1. Ge1 S8 Si3 [P-4]: r2SCAN+rVV10, Reuss's bound at 300 K r2SCAN-calculated K_Reuss at 300 K 27.9 GPa
2. CaLaNiN2 [Pnma]: DFT-r2SCAN heat of formation -1.02 eV atom⁻¹
3. B6 Hf1 Sc2 [P6/mmm]: DFT-r2SCAN heat of formation -0.98 eV atom⁻¹
4. Co1 Nb2 O8 Ti1 [C2]: r2SCAN+U, with HSE06's ε∞ total (electronic + ionic) dielectric constant 94.8
5. Al1 Os2 Ti1 (2 1 0) [Fm-3m]: DFT-PBEsol work function Φ 4.47 eV
6. Au2 O8 Pd5 (1 0 1) [P4_12_12]: DFT-PBEsol surface formation energy 1.11 J m-2
7. Br4 H4 I1 In4 N1 [P-4]: r2SCAN+rVV10 calculated E_gap 1.80 eV
8. O8 Pb1 Pd3 [Pm]: DFT-r2SCAN calculated E_gap 0.76 eV
9. Cu3 Ga3 Mo1 [R-3m]: DFT-r2SCAN heat of formation -0.01 eV atom⁻¹
10. Sr2CaHgB4O10 [P-1]: DFT-r2SCAN crystallographic density Dx 4.35 g/cm³, signed distance to the hull of all other phases (positive above) 43 meV per atom, cohesion energy 5.96 eV atom⁻¹
11. MgBeS2 [I-42d], temperature: 300: DFT-r2SCAN largest principal value of the r2SCAN BTE lattice thermal conductivity tensor at 300 K 25.54 W m-1 K-1, κL (avg., isotopically pure, 300 K, r2SCAN-BTE) 25.05 W m-1 K-1, Γ_4ph/Γ_total of heat-carrying phonons at 300 K (r2SCAN, BTE) 5.5 %, κ-weighted median phonon MFP (r2SCAN, BTE, 300 K) 94.0 nm, κph,a (300 K, r2SCAN BTE) 25.54 W m-1 K-1, κL along b at 300 K (r2SCAN, phonon BTE) 25.54 W m-1 K-1
12. As3 Se2 [R-3m]: r2SCAN+rVV10 crystallographic density Dx 5.66 g/cm³, signed distance to the hull of all other phases (positive above) 70 meV per atom, cohesion energy 2.94 eV atom⁻¹, density of states at the Fermi level 0.41 per eV per atom